Q: What does DFT (r2SCAN) give for Ga4N3As (space group Pmn21) (remark: doubtful)?
A: The DOS within ~0.4 eV of EF is 0.082 states/eV per atom.

Task: estimate the DFT-PBEsol result for the (010) surface of Ge3Te4 (space group C2/m) (9.9 Å film) (remark: doubtful: the cells may differ in a second way, such as a distortion that only some of them made, so their differences needn't come from the stated change).
Answer: work function 4.6 eV